At the r2SCAN+rVV10, against HSE06's band edges level, a N_i center in orthorhombic PrTeI in Pmmn, No. 59 (remark: 4f levels left out) shows an acceptor level position above E_v of 0.76 eV and a deepest defect transition level, from the nearer of the VBM and CBM of 0.76 eV.

According to r2SCAN+rVV10, against HSE06's band edges, an O_i center in orthorhombic AgGaTeSe in I212121, No. 24 has an acceptor level position above E_v of 1.12 eV and a deepest defect transition level, from the nearer of the VBM and CBM of 0.20 eV.

According to a hydrogen-like model (on r2SCAN+rVV10's band mass), a v_Sb center in rhombohedral SbSiTe3 in R-3, No. 148 (remark: a hydrogen-like estimate) has an acceptor level position above E_v of 0.01 eV and a deepest defect transition level, from the nearer of the VBM and CBM of 0.11 eV.

According to r2SCAN, against HSE06's band edges, Mg on Ga's site in BaGa(BO3)F2 in P63/m has an acceptor level position above E_v of 2.06 eV, a deepest defect transition level, from the nearer of the VBM and CBM of 2.06 eV, a photon energy ħω_max at the maximum of the defect emission band of 3.61 eV and a classical energy barrier to non-radiative capture at the defect of 2.12 eV.

At the r2SCAN, against HSE06's band edges level, a Zn_Tm center in orthorhombic BaTm2O4 in Cmcm, No. 63 (remark: 4f levels left out) shows an acceptor level position above E_v of 1.16 eV and a deepest defect transition level, from the nearer of the VBM and CBM of 1.16 eV.

At the r2SCAN, against HSE06's band edges level, a B_P center in orthorhombic Cu3PSe2S2 in Pmn21, No. 31 shows an acceptor level position above E_v of 0.09 eV, a deepest defect transition level, from the nearer of the VBM and CBM of 0.35 eV, a photon energy ħω_max at the maximum of the defect emission band of 1.19 eV and a classical energy barrier to non-radiative capture at the defect of 9.39 eV.

According to a hydrogen-like model (on r2SCAN+rVV10's band mass), Zn on Ga's site in Ga2Te3 in Cc (remark: a hydrogen-like estimate) has an acceptor level position above E_v of 0.03 eV and a deepest defect transition level, from the nearer of the VBM and CBM of 0.03 eV.

According to r2SCAN+rVV10, against HSE06's band edges, As on Se's site in RbErZnSe3 in Cmcm (remark: 4f levels left out) has an acceptor level position above E_v of 0.86 eV and a deepest defect transition level, from the nearer of the VBM and CBM of 0.86 eV.

At the r2SCAN+rVV10, against HSE06's band edges level, a Co_Ga center in monoclinic AgGaTeS in Cc, No. 9 shows an acceptor level position above E_v of 0.40 eV, a deepest defect transition level, from the nearer of the VBM and CBM of 0.40 eV, a photon energy ħω_max at the maximum of the defect emission band of 1.11 eV and a classical energy barrier to non-radiative capture at the defect of 2.56 eV.

At the r2SCAN, against HSE06's band edges level, a Ge_P center in monoclinic Ca3Si2P4 in P21/c, No. 14 shows an acceptor level position above E_v of 0.61 eV and a deepest defect transition level, from the nearer of the VBM and CBM of 0.61 eV.

According to r2SCAN+rVV10, against HSE06's band edges, V on Ga's site in Ga3AsTe2Se in Cm has an acceptor level position above E_v of 1.07 eV and a deepest defect transition level, from the nearer of the VBM and CBM of 0.32 eV.

At the r2SCAN+rVV10, against HSE06's band edges level, interstitial O in Cs2In2Sb3 in P21/c shows an acceptor level position above E_v of 1.31 eV and a deepest defect transition level, from the nearer of the VBM and CBM of 0.16 eV.

At the r2SCAN+rVV10, against HSE06's band edges level, Hg on Al's site in CuAu-ordered InAlAs2 in P-4m2 shows an acceptor level position above E_v of 0.10 eV and a deepest defect transition level, from the nearer of the VBM and CBM of 0.10 eV.

At the r2SCAN+rVV10, against HSE06's band edges level, a Tl_Sn center in orthorhombic tin(II) oxide (SnO) in Pmn21, No. 31 shows an acceptor level position above E_v of 0.15 eV and a deepest defect transition level, from the nearer of the VBM and CBM of 0.15 eV.

At the a hydrogen-like model (on r2SCAN+rVV10's band mass) level, Ag on Zn's site in Zn2Sn2Sb3As in C2 (remark: a hydrogen-like estimate) shows an acceptor level position above E_v of 0.02 eV and a deepest defect transition level, from the nearer of the VBM and CBM of 0.02 eV.

At the r2SCAN, against HSE06's band edges level, a Ba_Y center in rhombohedral Y6MoO12 in R-3, No. 148 shows an acceptor level position above E_v of 1.25 eV.